| Compound | Space group | Theory | Result |
|---|---|---|---|
| Co2Zn3 | P4132 | r²SCAN | mass density 8.40 g/cm3; formation energy with respect to competing phases -23 meV per atom; cohesive energy Ec 2.84 eV atom⁻¹; density of states at the Fermi energy 0.46 per eV per atom |
| Li2CuNbS4 | I-4 | r²SCAN | formation enthalpy -1.11 eV atom⁻¹ |
| TaRh3Ge3 | #63 | r²SCAN | computed band gap 0.00 eV |
| BaZnSbTe4 | #6 | r²SCAN | atomic volume 34.2 A^3/atom |